First-principles data

Compound; Space group; System; Theory; Remark; CBM effective mass [m_e]
MgTaNbO6; P-421m; -; r2SCAN; -; 2.06
ordered Sn0.25Ge0.25Si0.5O2; Imm2; at a pressure of 15 GPa; PBEsol; -; 0.34
AuCu5Br6; P3m1; -; LDA; -; 0.14
NaCuH2Se2; Pccm; -; PBE; -; 0.24
LuSi2NbO8; I-4m2; -; PBE; doubtful; 2.16
h-BN; P63/mmc; -; r2SCAN+rVV10; -; 0.54
GeSi2O6; C2; +2.4% [001] uniaxial strain; PBE; -; 0.54
Al5PAs3Sb; Cm; -; PBEsol; doubtful; 0.32